Simulation summary

* Mo_Al at the Σ3 (111)[1-10] STGB in CsCl-type RhAl, solute at its minimum-energy site, area per solute 0.61 nm²: DFT (r2SCAN) distance between the molybdenum solute and its closest rhodium neighbor 2.59 Å, distance between the molybdenum solute and its closest aluminum neighbor 2.83 Å, Hirshfeld magnetic moment on the Mo solute atom 1.32 μB, V_Voronoi of the Mo solute 13.8 Å³